Relaxed structures from a DFT study of the reaction AlMe2(OiPr) → AlMe(OiPr)* + Me* (dissociative adsorption) on bare α-Al2O3(0001)

They can include metastable forms, forms that only their symmetry keeps from distorting, and reference structures, such as a clean host or a free molecule. Many lattices were held, and may come from another functional. Learned potentials proposed many of the starting structures, and made any amorphous part.

A slab (57 Al, 5 C, 13 H and 85 O atoms), relaxed in r2SCAN+rVV10 with the first 35 atoms held:
160
Lattice="12.5758 0 0 -6.2879 10.891 0 0 0 25" pbc="T T F"
Al 0.001 0 6
Al 8.085 1.556 6
Al 3.594 3.112 6
Al -0.897 4.668 6
Al 7.187 6.224 6
Al 2.696 7.78 6
Al -1.796 9.335 6
O 11.002 0.59 6.137
O 1.299 1.069 6.137
O 3.871 1.453 6.137
O 6.511 2.146 6.137
O 9.383 2.625 6.137
O -0.621 3.009 6.137
O 2.019 3.702 6.137
O 4.892 4.181 6.137
O 7.464 4.565 6.137
O -2.472 5.258 6.137
O 0.401 5.737 6.137
O 2.972 6.121 6.137
O 5.612 6.814 6.137
O -4.091 7.293 6.137
O -1.519 7.677 6.137
O 1.121 8.369 6.137
O 3.994 8.848 6.137
O 6.565 9.233 6.137
O -3.37 9.925 6.137
O -0.498 10.404 6.137
O 2.074 10.789 6.137
Al 5.391 1.038 7.002
Al 0.899 2.594 7.002
Al 8.984 4.149 7.002
Al 4.492 5.705 7.002
Al 0.001 7.261 7.002
Al -4.491 8.817 7.002
Al 3.594 10.373 7.002
Al 2.697 0.52 7.283
Al 10.782 2.075 7.272
Al 6.287 3.633 7.28
Al 1.8 5.186 7.281
Al -2.695 6.742 7.282
Al 5.389 8.297 7.283
Al 0.899 9.851 7.281
O 4.275 0.059 8.29
O 6.782 0.555 8.274
O 9.593 0.927 8.268
O -0.208 1.616 8.269
O 2.305 2.112 8.285
O 5.098 2.486 8.284
O 7.861 3.179 8.267
O 10.381 3.678 8.266
O 0.62 4.05 8.267
O 3.384 4.735 8.275
O 5.889 5.231 8.276
O 8.695 5.606 8.284
O -1.112 6.295 8.275
O 1.403 6.79 8.286
O 4.206 7.154 8.278
O 6.975 7.84 8.289
O -3.088 8.338 8.291
O -0.287 8.715 8.291
O 2.477 9.395 8.284
O 4.996 9.889 8.275
O -4.77 10.263 8.279
Al 8.074 1.553 9.137
Al -0.894 4.679 9.145
Al 3.598 3.124 9.186
Al 7.175 6.22 9.188
Al 2.705 7.773 9.187
Al -1.798 9.332 9.191
Al -6.276 10.885 9.155
Al 5.375 1.035 9.579
Al 0.934 2.595 9.594
Al 8.968 4.175 9.588
Al 4.491 5.706 9.578
Al 0.009 7.269 9.583
Al -4.487 8.805 9.585
Al 3.58 10.349 9.588
O 11.187 0.479 10.421
O 9.188 2.517 10.398
O -0.613 3.228 10.394
O 2.222 3.6 10.446
O 8.372 0.121 10.471
O 1.087 0.97 10.484
O 3.876 1.654 10.498
O 6.673 2.032 10.46
O 4.711 4.097 10.487
O 7.456 4.788 10.454
O -2.282 5.125 10.478
O 0.219 5.65 10.466
O 2.991 6.326 10.49
O 5.778 6.697 10.491
O 8.309 7.188 10.503
O -1.498 7.875 10.499
O 1.3 8.268 10.499
O 3.806 8.739 10.462
O 6.581 9.437 10.477
O -3.21 9.803 10.504
O -0.685 10.319 10.499
Al 10.784 2.089 11.163
Al 2.663 0.545 11.513
Al 6.294 3.64 11.47
Al 1.794 5.166 11.479
Al -2.693 6.697 11.506
Al 5.386 8.305 11.475
Al 0.924 9.866 11.499
Al -0.012 0.019 11.739
Al 8.071 1.576 11.697
Al -0.873 4.641 11.719
Al 3.553 3.102 11.778
Al 7.215 6.194 11.78
Al 2.704 7.808 11.776
Al -1.798 9.328 11.772
O 7.719 3.101 12.544
O 0.625 4.196 12.544
O 6.986 0.471 12.625
O 9.638 1.162 12.564
O -0.473 1.575 12.638
O 2.404 2.02 12.627
O 5.108 2.697 12.618
O 10.561 3.461 12.562
O 3.187 4.636 12.633
O 6.073 5.107 12.64
O -1.29 6.141 12.634
O 1.58 6.676 12.62
O 4.221 7.379 12.636
O 6.793 7.739 12.621
O -2.912 8.204 12.636
O -0.265 8.919 12.633
O 5.148 9.808 12.575
O -4.801 10.487 12.641
O -2.211 10.854 12.638
Al 5.385 1.033 12.691
Al 4.492 5.709 12.672
O 8.729 5.73 12.65
Al -0.006 7.246 12.71
Al -4.488 8.822 12.692
O 2.341 9.353 12.652
Al 8.988 4.1 13.129
Al 3.631 10.387 13.088
Al 0.9 2.63 13.241
Al 10.702 2.017 13.812
O 9.52 3.226 14.68
H 6.86 2.618 14.938
C 10.602 0.311 15.056
H 3.637 10.313 15.131
C 0.348 2.691 15.164
H 5.31 10.791 15.235
H 7.862 1.214 15.326
H -0.675 2.969 15.486
H 7.634 4.945 15.474
H 0.925 3.538 15.56
H 0.617 1.804 15.747
C 7.543 2.197 15.682
C 8.723 3.13 15.885
H 10.273 0.816 15.973
C 8.283 4.532 16.257
H 9.144 5.193 16.381
H 7.005 2.067 16.626
H 9.387 2.737 16.666
H 7.709 4.522 17.187

A slab (57 Al, 5 C, 13 H and 85 O atoms), relaxed in r2SCAN+rVV10 with the first 35 atoms held:
160
Lattice="12.5758 0 0 -6.2879 10.891 0 0 0 25" pbc="T T F"
Al 0.001 0 6
Al 8.085 1.556 6
Al 3.594 3.112 6
Al -0.897 4.668 6
Al 7.187 6.224 6
Al 2.696 7.78 6
Al -1.796 9.335 6
O 11.002 0.59 6.137
O 1.299 1.069 6.137
O 3.871 1.453 6.137
O 6.511 2.146 6.137
O 9.383 2.625 6.137
O -0.621 3.009 6.137
O 2.019 3.702 6.137
O 4.892 4.181 6.137
O 7.464 4.565 6.137
O -2.472 5.258 6.137
O 0.401 5.737 6.137
O 2.972 6.121 6.137
O 5.612 6.814 6.137
O -4.091 7.293 6.137
O -1.519 7.677 6.137
O 1.121 8.369 6.137
O 3.994 8.848 6.137
O 6.565 9.233 6.137
O -3.37 9.925 6.137
O -0.498 10.404 6.137
O 2.074 10.788 6.137
Al 5.39 1.038 7.002
Al 0.899 2.594 7.002
Al 8.984 4.149 7.002
Al 4.492 5.705 7.002
Al 0.001 7.261 7.002
Al -4.49 8.817 7.002
Al 3.594 10.373 7.002
Al 2.7 0.52 7.283
Al 10.784 2.083 7.274
Al 6.287 3.636 7.283
Al 1.797 5.184 7.284
Al -2.695 6.742 7.284
Al 5.393 8.291 7.279
Al 0.893 9.852 7.28
O 4.29 0.061 8.286
O 6.813 0.55 8.3
O 9.583 0.924 8.279
O -0.218 1.608 8.283
O 2.303 2.111 8.281
O 5.112 2.483 8.286
O 7.864 3.184 8.268
O 10.381 3.673 8.271
O 0.611 4.039 8.278
O 3.384 4.736 8.277
O 5.884 5.239 8.27
O 8.699 5.605 8.281
O -1.117 6.289 8.277
O 1.396 6.78 8.276
O 4.196 7.174 8.294
O 6.972 7.845 8.275
O -3.085 8.342 8.281
O -0.285 8.712 8.282
O 2.481 9.393 8.288
O 4.997 9.895 8.27
O -4.765 10.265 8.272
Al 8.078 1.593 9.165
Al 3.602 3.118 9.181
Al -0.9 4.675 9.172
Al 7.179 6.228 9.178
Al 2.67 7.76 9.193
Al -1.791 9.331 9.186
Al -6.257 10.876 9.162
Al 3.597 10.355 9.488
Al 5.394 1.031 9.595
Al 0.919 2.595 9.601
Al 8.968 4.181 9.609
Al 4.496 5.706 9.59
Al -0.011 7.252 9.59
Al -4.475 8.806 9.588
O 9.195 2.518 10.419
O -0.639 3.216 10.434
O 2.22 3.593 10.444
O 7.441 4.786 10.435
O 11.145 0.453 10.451
O 1.093 0.961 10.475
O 3.883 1.656 10.485
O 6.717 2.009 10.474
O 4.716 4.087 10.483
O -2.279 5.112 10.491
O 0.206 5.634 10.463
O 2.981 6.341 10.48
O 5.782 6.713 10.478
O 8.305 7.194 10.468
O -1.513 7.875 10.489
O 1.29 8.244 10.475
O 3.809 8.825 10.533
O 6.588 9.441 10.459
O -3.191 9.817 10.485
O -0.665 10.303 10.493
O 8.492 0.059 10.599
Al 10.77 2.089 11.239
Al 2.692 0.536 11.499
Al 6.324 3.642 11.494
Al 1.774 5.154 11.459
Al -2.706 6.702 11.497
Al 5.415 8.286 11.505
Al 0.883 9.827 11.532
Al -6.261 10.878 11.742
Al 8.102 1.616 11.792
Al 3.583 3.106 11.761
Al -0.927 4.628 11.781
Al 7.215 6.199 11.756
Al 2.67 7.745 11.8
Al -1.808 9.326 11.764
Al 3.555 10.328 12.149
O 0.624 4.197 12.527
O 6.991 0.467 12.631
O 9.716 1.151 12.575
O -0.422 1.56 12.565
O 2.439 2.015 12.624
O 5.122 2.695 12.615
O 7.745 3.135 12.585
O 3.185 4.631 12.627
O 6.076 5.116 12.63
O 8.725 5.76 12.566
O -1.304 6.152 12.646
O 1.55 6.634 12.632
O 4.217 7.35 12.617
O 6.8 7.738 12.624
O -2.915 8.214 12.633
O -0.295 8.901 12.644
O 2.281 9.284 12.617
O 5.148 9.811 12.557
O -4.769 10.475 12.641
O -2.189 10.862 12.63
Al 5.404 1.038 12.778
O 10.525 3.477 12.763
Al 4.496 5.691 12.76
Al -0.019 7.238 12.785
Al -4.485 8.81 12.792
Al 0.921 2.624 13.144
Al 8.905 4.218 13.348
Al 10.93 2.008 13.896
O 0.026 2.595 14.691
H 1.211 5.047 15.043
H -0.553 5.152 15.185
H 9.031 1.044 15.319
C 8.889 4.283 15.306
C 10.113 1.156 15.443
H 10.528 0.139 15.502
H 8.285 5.155 15.59
C 0.356 4.798 15.68
H 8.43 3.411 15.779
H 9.867 4.425 15.78
H 2.404 2.932 15.867
C 0.28 3.3 15.922
H 10.294 1.633 16.409
C 1.552 2.745 16.533
H -0.57 3.079 16.579
H 0.462 5.323 16.634
H 1.467 1.668 16.69
H 1.763 3.226 17.491
